Computed values

OCH3-terminated α-cristobalite SiO2(101) (4.9 OCH3/nm²), reaction OMe* + SiMe3(NMe2) → NMe2* + SiMe3(OMe) (SiMe3(NMe2) = (dimethylamino)trimethylsilane), 1.63 nm² cell by r2SCAN+rVV10 => dTS(Si–O) of the bond formed in the reaction 1.74 Å, dTS(N–Si) of the bond formed in the reaction 1.81 Å, dTS(O–Si) of the bond cleaved in the reaction 2.07 Å, dTS(Si–N) of the bond cleaved in the reaction 2.50 Å, lower bound on ν_imag of the transition state 68 cm^-1, ZPE(TS) − ZPE(separated reactants) 0.14 eV